Calculations on CH3CH(CH3)CH3 on the Al-terminated (100) surface of NiAl with RPBE//rev-vdW-DF2 (remark: the same calculation in rev-vdW-DF2 missed its lab check) yield an adsorbate binding energy (negative = attractive) of 0.17 eV and a formation energy with CH4(g) and H2(g) as reference states of 2.54 eV.

With HSE06-D3(BJ)//r2SCAN+rVV10, we obtain for the etch step (*NH)SiF2(CH3) + HF(g) + NH3(g) → *NH2 + NH3(g) + SiF3(CH3)(g) (HF breaking the last Si-N back bond, with NH3 as the proton's relay) on α-cristobalite SiO2(101) with 4.9 single silanols per nm² (1.63 nm² cell) (remark: r2SCAN+rVV10 missed its lab check on barriers; a lower path may exist; a proton is already shared or passed in the adsorbed state) an intrinsic activation barrier (referenced to the adsorbed reactants) of 0.64 eV.

With DD-PBE0 on HSE06 geometries, we obtain for the Mg–Sc complex (MgSi–ScSi) in 4H-SiC (4H polytype, charge -1, spin 1, on the hexagonal site of Si and the quasi-cubic site of Si, about C1 symmetry, nucleus: Mg with 4 C at 2.06 to 2.14 Å, part of the defect, 2.09 Å from the atom with the most spin) (remark: the ground state is unsure; the isotropic part lacks core polarization) a ²⁵Mg isotropic hyperfine coupling constant of 5.21 MHz and a b(²⁵Mg) = (A∥ − a)/2 of -1.50 MHz.

Calculations on a Zn atom (bonded to 4 O; 3.51 Å from the defect) at interstitial H (charge -1; as H on metal; nearest metals Ga at 1.6 Å, Zn at 2.2 Å, Ga at 2.5 Å, Zn at 2.9 Å and Zn at 3.0 Å) in amorphous ternary oxide containing gallium and zinc in a mole ratio of 1 to 1 with r2SCAN (remark: such values missed their lab check; a learned potential made the glass; usually not the lowest form at this charge) yield a ⁶⁷Zn quadrupole coupling C_Q (eQV_zz/h) of -29.6 MHz and a quadrupole asymmetry parameter η of 0.88.

Calculations on an In atom (with a share of the trapped electrons; neighbours O at 2.07, 2.26 and 2.28 Å; nearest metal In at 2.93 Å; 2.61 Å from the defect) at interstitial H (charge -1; as a hydroxyl; nearest metals In at 2.6 Å, In at 2.6 Å, In at 2.7 Å, Zn at 2.9 Å and In at 2.9 Å) in amorphous ternary oxide containing indium and zinc in a mole ratio of 5 to 1 with HSE06 on r2SCAN geometries (remark: such values missed their lab check, which had only other elements; a learned potential made the glass; it may ionize in a larger cell; metals trap two of the electrons, and in HSE06 such forms are almost never as stable as charge +1; includes a lasting rearrangement of the glass) yield a nuclear quadrupole interaction constant C_Q(¹¹⁵In) of -449 MHz and a quadrupole asymmetry parameter η of 0.55.

Calculations on a surface W atom (bonded to 10 W, and to 2 Cl of the adsorbate; 0.1 Å above the adsorbate-free surface's top heavy atom) beside reacted PCl3 (split into P (on W) and 3 × Cl (on W)) on clean (110) surface of tungsten (coverage 0.88 × 10¹⁴ cm⁻²) with r2SCAN on r2SCAN+rVV10 geometries (remark: other products may be lower) yield a ground-state Bader charge of W of 0.25 e and a Bader charge of W with the core hole (hole charge included) of -0.28 e.

With harmonic transition-state theory on RPBE//rev-vdW-DF2, we obtain for the elementary step CH3CH2OH* → CH2CH2OH* + H* on Ir(111) precovered with 1.9 cyclopentadienyl groups per nm² (cell cross-section 1.61 nm^2) (remark: the layer has a lower arrangement that the search missed) a base-10 logarithm of the per-site reverse rate constant in s⁻¹ at 300 °C and unit coverages of 5.8.

Calculations on the reaction C2H5* + H* → C2H6(g) (recombinative desorption) at the two atoms of one dimer (Ga-C2H5 and As-H) on otherwise clean GaAs(001)-c(4×4)α (the dimer is the middle one of its block, 1.28 nm² cell) with transition-state theory on HSE06-D3(BJ)//r2SCAN+rVV10 (remark: r2SCAN+rVV10 missed its lab check on barriers; the surface rearranged as it relaxed) yield a log₁₀ of the first-order rate constant for barrier crossing at 400 °C, in s⁻¹ of 1.9, a log₁₀ of the first-order rate constant for barrier crossing at 550 °C, in s⁻¹ of 3.9 and a log₁₀ of the first-order rate constant for barrier crossing at 700 °C, in s⁻¹ of 5.3.